{"formula": "P", "sg": "Cmce", "case": "black-phosphorus-type structure, axes a < c < b, in tension along [100], other stresses relaxed", "xc": "r2SCAN+rVV10", "strain perpendicular to both the pulling direction and [010] at 1% axial extension [%]": -0.7, "strain perpendicular to both the pulling direction and [010] at 2.5% axial extension [%]": -1.9, "strain perpendicular to both the pulling direction and [010] at 5% axial extension [%]": -4.0, "strain perpendicular to both the pulling direction and [010] at 7.5% axial extension [%]": -6.4, "strain perpendicular to both the pulling direction and [010] at 10% axial extension [%]": -8.7, "strain perpendicular to both the pulling direction and [010] at 12.5% axial extension [%]": -10.6}
{"formula": "WC", "sg": "P-6m2", "case": "isostructural with WC, tensile axis [0001], superposed isotropic pressure held at 4 GPa, remaining stresses relaxed, stress and strain with respect to the hydrostatically compressed crystal", "xc": "r2SCAN meta-GGA", "remark": "past the first instability in r2SCAN", "lateral strain ε_lat parallel to [2-1-10] at 30% axial extension [%]": -4.5, "lateral strain ε_lat parallel to [2-1-10] at 32.5% axial extension [%]": -4.9, "lateral strain ε_lat parallel to [2-1-10] at 35% axial extension [%]": -5.4}
{"formula": "CdSe", "sg": "P63mc", "case": "wurtzite structure, in tension along [10-10], other stresses relaxed", "xc": "r2SCAN meta-GGA", "lateral strain ε_lat parallel to [-12-10] at 22.5% axial extension [%]": -3.9}
{"formula": "TiN", "sg": "Fm-3m", "case": "ordered alloy with S on 1 of 8 N sites, neutral Ti8N7S cell of symmetry Fm-3m, in tension along [100], other stresses relaxed", "xc": "r2SCAN meta-GGA", "lateral strain ε_lat parallel to [010] at 1% axial extension [%]": -0.2, "lateral strain ε_lat parallel to [010] at 2.5% axial extension [%]": -0.4, "lateral strain ε_lat parallel to [010] at 5% axial extension [%]": -0.7, "lateral strain ε_lat parallel to [010] at 7.5% axial extension [%]": -1.1, "lateral strain ε_lat parallel to [010] at 10% axial extension [%]": -1.5, "lateral strain ε_lat parallel to [010] at 12.5% axial extension [%]": -1.8}
{"formula": "InP", "sg": "P6_3mc", "case": "wurtzite, uniaxial tension along [0001], all other stress components relaxed", "xc": "r2SCAN meta-GGA", "strain perpendicular to both the pulling direction and [2-1-10] at 15% axial extension [%]": -1.8, "strain perpendicular to both the pulling direction and [2-1-10] at 16% axial extension [%]": -1.8, "strain perpendicular to both the pulling direction and [2-1-10] at 17.5% axial extension [%]": -1.8, "strain perpendicular to both the pulling direction and [2-1-10] at 20% axial extension [%]": -1.6}
{"formula": "ZnO", "sg": "P63mc", "case": "wurtzite structure, in tension along [2-1-13], other stresses relaxed", "xc": "r2SCAN meta-GGA", "lateral strain ε_lat parallel to [01-10] at 15% axial extension [%]": -3.0, "lateral strain ε_lat parallel to [01-10] at 17.5% axial extension [%]": -3.0, "lateral strain ε_lat parallel to [01-10] at 19% axial extension [%]": -2.6, "lateral strain ε_lat parallel to [01-10] at 19.6% axial extension [%]": -2.4, "lateral strain ε_lat parallel to [01-10] at 20% axial extension [%]": -2.3, "lateral strain ε_lat parallel to [01-10] at 20.3% axial extension [%]": -2.1}
{"formula": "W", "sg": "Im-3m", "case": "ordered substitutional alloy with Os occupying 1/16 of the W sites, W15Os (Pm-3m), neutral cell, [100] uniaxial tension with lateral and shear stresses relaxed", "xc": "r2SCAN meta-GGA", "lateral strain ε_lat parallel to [010] at 15% axial extension [%]": -4.7}
{"formula": "CuZn", "sg": "Pm-3m", "case": "under [100] uniaxial tensile stress", "xc": "r2SCAN meta-GGA", "strain perpendicular to both the pulling direction and [010] at 7.5% axial extension [%]": -3.5}
{"formula": "RuSi", "sg": "Pm-3m", "case": "in tension along [210], other stresses relaxed", "xc": "r2SCAN meta-GGA", "remark": "past the first instability in r2SCAN", "strain perpendicular to both the pulling direction and [001] at 21.2% axial extension [%]": -6.6, "strain perpendicular to both the pulling direction and [001] at 22.5% axial extension [%]": -6.9}
{"formula": "Ni3Si", "sg": "Pm-3m", "case": "L12-ordered, fully relaxed [111] tensile test", "xc": "r2SCAN meta-GGA", "strain perpendicular to both the pulling direction and [1-10] at 1% axial extension [%]": -0.2, "strain perpendicular to both the pulling direction and [1-10] at 2.5% axial extension [%]": -0.6, "strain perpendicular to both the pulling direction and [1-10] at 5% axial extension [%]": -1.0, "strain perpendicular to both the pulling direction and [1-10] at 7.5% axial extension [%]": -1.4}
{"formula": "TaC", "sg": "Fm-3m", "case": "in tension along [111], other stresses relaxed", "xc": "r2SCAN meta-GGA", "remark": "past the first instability in r2SCAN", "strain perpendicular to both the pulling direction and [1-10] at 12.5% axial extension [%]": -2.7, "strain perpendicular to both the pulling direction and [1-10] at 15% axial extension [%]": -3.0, "strain perpendicular to both the pulling direction and [1-10] at 17.5% axial extension [%]": -3.4, "strain perpendicular to both the pulling direction and [1-10] at 20% axial extension [%]": -3.8, "strain perpendicular to both the pulling direction and [1-10] at 22.5% axial extension [%]": -4.2, "strain perpendicular to both the pulling direction and [1-10] at 25% axial extension [%]": -4.5}
{"formula": "Ru", "sg": "Fm-3m", "case": "stretched along [111] with all other stress components relaxed to a constant 8 GPa hydrostatic pressure, stress and strain in excess of their hydrostatic values", "xc": "r2SCAN meta-GGA", "remark": "past the first instability in r2SCAN", "strain perpendicular to both the pulling direction and [1-10] at 5% axial extension [%]": -0.8, "strain perpendicular to both the pulling direction and [1-10] at 7.5% axial extension [%]": -1.2, "strain perpendicular to both the pulling direction and [1-10] at 10% axial extension [%]": -1.5, "strain perpendicular to both the pulling direction and [1-10] at 12.5% axial extension [%]": -1.8, "strain perpendicular to both the pulling direction and [1-10] at 15% axial extension [%]": -2.1, "strain perpendicular to both the pulling direction and [1-10] at 17.5% axial extension [%]": -2.5}
{"formula": "CdS", "sg": "P6_3mc", "case": "wurtzite, uniaxial tension along [2-1-10], all other stress components relaxed", "xc": "r2SCAN meta-GGA", "strain perpendicular to both the pulling direction and [0001] at 20% axial extension [%]": -13.6, "strain perpendicular to both the pulling direction and [0001] at 20.6% axial extension [%]": -14.3, "strain perpendicular to both the pulling direction and [0001] at 21.2% axial extension [%]": -15.6}
{"formula": "TiAl", "sg": "P4/mmm", "case": "L1₀, constant hydrostatic pressure of −2 GPa, tensile loading along [001], remaining stress components relaxed, stress and strain relative to the hydrostatically stretched reference", "xc": "r2SCAN meta-GGA", "remark": "past the first instability in r2SCAN", "strain perpendicular to both the pulling direction and [100] at 20% axial extension [%]": -4.2, "strain perpendicular to both the pulling direction and [100] at 22.5% axial extension [%]": -4.5, "strain perpendicular to both the pulling direction and [100] at 25% axial extension [%]": -4.6, "strain perpendicular to both the pulling direction and [100] at 27.5% axial extension [%]": -4.8, "strain perpendicular to both the pulling direction and [100] at 30% axial extension [%]": -4.9, "strain perpendicular to both the pulling direction and [100] at 32.5% axial extension [%]": -5.0}
{"formula": "SiC", "sg": "F-43m", "case": "under [210] uniaxial tensile stress", "xc": "r2SCAN meta-GGA", "lateral strain ε_lat parallel to [001] at 15% axial extension [%]": -4.6, "lateral strain ε_lat parallel to [001] at 17.5% axial extension [%]": -5.5, "lateral strain ε_lat parallel to [001] at 20% axial extension [%]": -6.5, "lateral strain ε_lat parallel to [001] at 22.5% axial extension [%]": -7.5, "lateral strain ε_lat parallel to [001] at 25% axial extension [%]": -8.7, "lateral strain ε_lat parallel to [001] at 27.5% axial extension [%]": -10.0}
{"formula": "RhSi", "sg": "P213", "case": "B20 structure, in tension along [100], other stresses relaxed", "xc": "r2SCAN meta-GGA", "lateral strain ε_lat parallel to [010] at 1% axial extension [%]": -0.3, "lateral strain ε_lat parallel to [010] at 2.5% axial extension [%]": -0.8, "lateral strain ε_lat parallel to [010] at 3.8% axial extension [%]": -1.2, "lateral strain ε_lat parallel to [010] at 4.4% axial extension [%]": -1.3, "lateral strain ε_lat parallel to [010] at 5% axial extension [%]": -1.5, "lateral strain ε_lat parallel to [010] at 5.4% axial extension [%]": -1.6}
{"formula": "TaN", "sg": "P-6m2", "case": "WC structure, under uniaxial compressive stress along [0001]", "xc": "r2SCAN meta-GGA", "remark": "past the first instability in r2SCAN", "ε_trans (⊥ load, ⊥ [2-1-10]) at ε_axial = −20% [%]": 5.3}
{"formula": "BeTe", "sg": "F-43m", "case": "under [100] uniaxial tensile stress", "xc": "r2SCAN meta-GGA", "lateral strain ε_lat parallel to [010] at 15% axial extension [%]": -2.8, "lateral strain ε_lat parallel to [010] at 17.5% axial extension [%]": -3.1, "lateral strain ε_lat parallel to [010] at 20% axial extension [%]": -3.3, "lateral strain ε_lat parallel to [010] at 22.5% axial extension [%]": -3.4, "lateral strain ε_lat parallel to [010] at 25% axial extension [%]": -3.5, "lateral strain ε_lat parallel to [010] at 27.5% axial extension [%]": -3.6}
{"formula": "Ge", "sg": "Fd-3m", "case": "ordered alloy with Bi on 1 of 16 Ge sites, neutral Ge15Bi cell of symmetry F-43m, in tension along [111], other stresses relaxed", "xc": "r2SCAN meta-GGA", "lateral strain ε_lat parallel to [1-10] at 1% axial extension [%]": -0.3, "lateral strain ε_lat parallel to [1-10] at 2.5% axial extension [%]": -0.6, "lateral strain ε_lat parallel to [1-10] at 5% axial extension [%]": -1.0, "lateral strain ε_lat parallel to [1-10] at 7.5% axial extension [%]": -1.4, "lateral strain ε_lat parallel to [1-10] at 10% axial extension [%]": -1.6, "lateral strain ε_lat parallel to [1-10] at 11.2% axial extension [%]": -1.8}
{"formula": "Re", "sg": "P6_3/mmc", "case": "under [2-1-10] uniaxial tensile stress", "xc": "r2SCAN meta-GGA", "remark": "in r2SCAN the structure is unstable, or nearly so, even before it's strained; the structure may change to another form before the highest stress", "lateral strain ε_lat parallel to [0001] at 15.6% axial extension [%]": -4.8, "lateral strain ε_lat parallel to [0001] at 16.2% axial extension [%]": -4.9, "lateral strain ε_lat parallel to [0001] at 17.5% axial extension [%]": -5.2}
{"formula": "Y2O3", "sg": "Ia-3", "case": "bixbyite-type, [100] tensile loading, all other stress components relaxed", "xc": "r2SCAN meta-GGA", "lateral strain ε_lat parallel to [010] at 1% axial extension [%]": -0.3, "lateral strain ε_lat parallel to [010] at 2.5% axial extension [%]": -0.8, "lateral strain ε_lat parallel to [010] at 5% axial extension [%]": -1.6, "lateral strain ε_lat parallel to [010] at 7.5% axial extension [%]": -2.3, "lateral strain ε_lat parallel to [010] at 10% axial extension [%]": -3.0, "lateral strain ε_lat parallel to [010] at 12.5% axial extension [%]": -3.6}
{"formula": "GaS", "sg": "P6_3/mmc", "case": "structure type β-GaS, tensile axis ∥ [0001], other σij = 0", "xc": "r2SCAN+rVV10", "remark": "the structure may change to another form before the highest stress", "strain perpendicular to both the pulling direction and [2-1-10] at 4.4% axial extension [%]": -0.2, "strain perpendicular to both the pulling direction and [2-1-10] at 5% axial extension [%]": -0.2, "strain perpendicular to both the pulling direction and [2-1-10] at 5.6% axial extension [%]": -0.2, "strain perpendicular to both the pulling direction and [2-1-10] at 6.2% axial extension [%]": -0.2, "strain perpendicular to both the pulling direction and [2-1-10] at 6.7% axial extension [%]": -0.2, "strain perpendicular to both the pulling direction and [2-1-10] at 7.5% axial extension [%]": -0.2}
{"formula": "ZrN", "sg": "Fm-3m", "case": "compression ∥ [110], all other σij = 0", "xc": "r2SCAN meta-GGA", "ε_trans along [001] at ε_axial = −0.8% [%]": 0.1, "ε_trans along [001] at ε_axial = −2% [%]": 0.3, "ε_trans along [001] at ε_axial = −4% [%]": 0.5, "ε_trans along [001] at ε_axial = −6% [%]": 0.7, "ε_trans along [001] at ε_axial = −8% [%]": 0.7, "ε_trans along [001] at ε_axial = −10% [%]": 0.7}
{"formula": "Ni", "sg": "Fm-3m", "case": "in tension along [111], other stresses relaxed", "xc": "DFT (PBEsol)", "lateral strain ε_lat parallel to [1-10] at 1% axial extension [%]": -0.2, "lateral strain ε_lat parallel to [1-10] at 2.5% axial extension [%]": -0.5, "lateral strain ε_lat parallel to [1-10] at 5% axial extension [%]": -1.0, "lateral strain ε_lat parallel to [1-10] at 7.5% axial extension [%]": -1.3, "lateral strain ε_lat parallel to [1-10] at 10% axial extension [%]": -1.7, "lateral strain ε_lat parallel to [1-10] at 12.5% axial extension [%]": -1.9}